Simulation summary

gaseous CdI2, name: cadmium diiodide by B2GP-PLYP-D3(BJ)//ωB97X-D3(BJ) (remark: not checked against measurements; probably a little low, as the bonds to iodine come out too short) => vertical first electron affinity 0.68 eV, vertical electron detachment energy of the anion 2.42 eV
gaseous AsI3, name: arsenic triiodide by CCSD(T)//ωB97X-D3(BJ) (remark: not checked against measurements; probably a little low, as the bonds to iodine come out too short) => vertical first electron affinity 1.19 eV, vertical electron detachment energy of the anion 3.16 eV